Simulation summary

Calculations on the first intermediate in the aqueous cleavage of the Si-O bond of SiH(SiH3)2-OH (a cluster model of silicon) by water (3 further explicit waters, in pure water, associative path; at this point: adduct) with B3LYP-D4/C-PCM yield a Si-O bond distance (bond to the leaving group) of 1.746 Å.

Calculations on an O atom (bonded to 1 Si at 1.64 Å, 1 In at 2.11 Å and 1 Zn at 2.18 Å; 2.9 Å from the defect's centre; 0.4 Å into the amorphous InGaZnO4 from the interface) at N on O's site with added H (charge 0; 0.6 Å into the amorphous InGaZnO4 from the interface) in a stack of model 2 of the amorphous SiO<sub>2</sub>/amorphous InGaZnO<sub>4</sub> heterostructure with HSE06 ΔSCF (remark: atoms' shifts narrowly missed their lab check; one small model of the interface) yield an O 1s core-level shift with respect to the mean binding energy in the interior of a-InGaZnO<sub>4</sub> without the defect of 0.71 eV.

Calculations on an In atom (bonded to 6 O; 2.74 Å from the defect) at two interstitial H from a split H2 (charge 0; as one H on metal and a hydroxyl; the metals nearest to either H are In at 1.7 Å, In at 2.7 Å, In at 2.8 Å, In at 2.9 Å and In at 3.2 Å) in a-In<sub>2</sub>O<sub>3</sub> with LAK on r2SCAN geometries (remark: such values missed their lab check, which had only other elements; a learned potential made the glass; includes a lasting rearrangement of the glass) yield a ¹¹⁵In NMR quadrupolar coupling parameter C_Q of 237 MHz.

Calculations on interstitial Pd (Pd<sub>i</sub>) in alpha-germanium(II) selenide with r2SCAN+rVV10 with HSE06 band edges (remark: a lower state may be missing; less sure for a partly filled d or f shell; a charge may not be stable) yield a transition level ε(+1/+2) measured from the VBM of 0.20 eV, a transition level ε(+1/+2) measured down from the CBM of 1.16 eV, a transition level ε(0/+1) measured from the VBM of 0.34 eV and a transition level ε(0/+1) measured down from the CBM of 1.02 eV.

Calculations on the etch step (*N)(*O)2Si(NH2) + HF(g) + NH3(g) → (*N)(*O)SiF(NH2) + *OH + NH3(g) (HF breaking the Si-O back bond, with NH3 as the proton's relay) on NH<sub>2</sub>/OH/NH-terminated a-Si<sub>2</sub>N<sub>2</sub>O (1.7, 3.4 and 3.4 groups/nm², respectively) (fourfold-coordinated Si, initially 1.63/1.64 Å from its O neighbors and 1.71/1.72 Å from its N neighbors, 1.63 Å bond dissociates, 1.18 nm² simulation cell) with rev-vdW-DF2//r2SCAN+rVV10 (remark: r2SCAN+rVV10 missed its lab check on barriers; a higher saddle may lie on the way; a proton is already shared or passed in the adsorbed state; its edge-sharing tetrahedra may be unusually reactive; one patch of a glass that a learned potential made; one site of one small amorphous model; other bonds change too; the saddle covers only a later part of the step; the surface is metastable, as it has a lower form) yield a reaction barrier measured from the adsorbed initial state of 1.17 eV.

Calculations on a Si dangling bond with three N back-bonds and added SH near the Si<sub>3</sub>N<sub>4</sub> interface on the polar faces of GaN (1.0 Å from the N-face GaN (000-1) interface (interface 2) into the amorphous Si<sub>3</sub>N<sub>4</sub>) with TASK (remark: one site in one model; a metastable level in HSE06; the glass itself may hold the carrier; a lower structure may be missing; the passivant also bonds to other atoms; the passivant doesn't stay bonded at the defect; the defect moves or rebonds away from this site; the same calculation in HSE06 missed its lab check) yield a Fermi level position above the GaN VBM where the stable charge state changes between +4 and +3 of 0.73 eV.

With HSE06+D3(BJ), we obtain for a V_O–N complex near the a-Al<sub>2</sub>O<sub>3</sub>/1L-MoS<sub>2</sub> interface (a-Al<sub>2</sub>O<sub>3</sub> side of interface 1, d = 1.5 Å) (remark: one site in one model; includes a wider rearrangement of the stack; its depth differs with its charge; not checked against measurements) a detachment energy of nitrogen as a free atom, with the charge state staying at +1 of 4.92 eV.

Calculations on perovskite CaTiO3 with 6 Pb for Ca in 8 formula units (one quasi-random cell, stress-free, space group Pmm2, pseudocubic axes a ≤ b ≤ c) with DFT (LDA) (remark: the same calculation in PBEsol on the r2SCAN+rVV10 structure missed its lab check; functionals give different forms of the perovskite cell; one mode may be slightly unstable) yield a high-frequency dielectric constant along a of 7.05, an optical dielectric constant along the b axis of 7.11 and an ε<sub>∞</sub> (E ∥ c) of 6.50.

Calculations on the reaction of InH(CH<sub>3</sub>)<sub>2</sub> with H<sub>2</sub> to form InH<sub>2</sub>(CH<sub>3</sub>) and CH<sub>4</sub> in the gas phase with ωB97M-V//ωB97X-D3(BJ) yield a κ<sub>Eck</sub> at 100 °C for the highest-lying TS of 9.8, a κ<sub>Eck</sub> at 200 °C for the highest-lying TS of 3.2, a κ<sub>Eck</sub> at 300 °C for the highest-lying TS of 2.1 and a κ<sub>Eck</sub> at 400 °C for the highest-lying TS of 1.7.

With PBE0-D3(BJ)/SMD//B3LYP-D4, we obtain for the aqueous reaction Si(NH2)3(NHSi(OH)3) + H3PO4 → Si(NH2)4 + Si(OH)3(OP(O)(OH)2) (undissociated molecules at 1 mol/L in pure water, no explicit solvent) (remark: checked against only a few measurements) a ΔG<sub>rxn</sub> at 25 °C of -18.2 kJ mol⁻¹.

With HISS, we obtain for oxygen vacancy in amorphous indium–tin–zinc oxide (In:Sn:Zn atomic ratio 3:1:2) (remark: a learned potential made the glass; leaves out levels buried in the valence band; some of its traps are shallow in r2SCAN, and may ionise in a larger cell) a std. dev. over sites of the occupied defect KS level, charge 0 of 0.52 eV.

With ωB97X-D3(BJ), we obtain for gaseous Mo(CO)5(thf)⁺ (doublet, cation of: pentacarbonyl(tetrahydrofuran)molybdenum) a net Hirshfeld charge on the Mo atom of 0.33 e, a least positive Hirshfeld partial charge among the CO ligands of 0.05 e, a most positive carbonyl ligand charge (Hirshfeld) of 0.08 e, a net Hirshfeld charge of the tetrahydrofuran ligand of 0.33 e, an integrated spin density on the Mo atom (Hirshfeld partitioning) of 0.66 and a minimum Hirshfeld spin population of an individual coordinated CO of 0.03.

Calculations on an O atom (bonded to 3 Ga at 1.85 to 1.99 Å) in amorphous ternary oxide containing indium and gallium in a mole ratio of 1 to 5 (sample 7, generated by quenching, no defect introduced) with LAK on r2SCAN geometries (remark: such values missed their lab check; a learned potential made the glass) yield a ¹⁷O quadrupolar coupling constant C_Q of 6.22 MHz.

Calculations on an In atom (bonded to 6 O; to 5 O without the defect; 3.64 Å from the defect) at interstitial H (charge -1; as H on metal; nearest metals Zn at 1.7 Å, Zn at 1.9 Å, Zn at 2.5 Å, Zn at 2.8 Å and Zn at 3.1 Å) in amorphous InGaZnO_x (In/Ga/Zn molar ratio 2/1/3) with HSE06 on r2SCAN geometries (remark: such values missed their lab check, which had only other elements; a learned potential made the glass; usually not the lowest form at this charge; includes a lasting rearrangement of the glass) yield a ¹¹⁵In NMR quadrupolar coupling parameter C_Q of 243 MHz.

Calculations on gaseous RhCp(PH3) (name: (cyclopentadienyl)(phosphine)rhodium) with G0W0@ωB97X-D3(BJ)//ωB97X-D3(BJ) (remark: not checked against measurements; a ground state's spin is unsure) yield an ionisation energy of occupied level 19, counted from the highest, degenerate levels grouped of 17.3 eV, an ionisation energy of occupied level 20, counted from the highest, degenerate levels grouped of 17.7 eV, an ionisation energy of occupied level 21, counted from the highest, degenerate levels grouped of 21.2 eV, an ionisation energy of occupied level 22, counted from the highest, degenerate levels grouped of 22.2 eV and an ionisation energy of occupied level 23, counted from the highest, degenerate levels grouped of 26.6 eV.

Calculations on the Sn–S complex (SnSi–SO) in α-quartz silicon(IV) oxide (charge +3, spin 1/2, about C1 symmetry, nucleus: Sn with 3 O at 1.91 to 2.24 Å and 1 Si at 2.62 Å, part of the defect, 3.54 Å from the atom with the most spin) with PBEsol on HSE06 geometries yield a Voronoi spin population of the atom of 0.002 electrons.